Computed values

PBEsol, with HSE06's band energies run on zinc-blende GaP (space group F-43m) finished: ρ_acoustic/ρ_total for holes, to the nearest 5% = 30 %, momentum scattering time of holes = 73 fs, full-matrix-element hole mobility along the axis where it is largest = 260 cm2/V·s, abs(S) at n_h = 10¹⁸ cm⁻³ (same model) = 430 μV K⁻¹, density of states effective mass m*_d of holes from HSE06 bands = 0.87 mₑ, hole weighted mobility μ_w (mobility × DOS mass^(3/2)) = 210 cm2/V·s
PBEsol, with HSE06's band energies run on ZnSiN2 (space group I-42d), carriers: holes finished: ρ_acoustic/ρ_total for holes, to the nearest 5% = 15 %, density of states effective mass m*_d of holes from HSE06 bands = 2.83 mₑ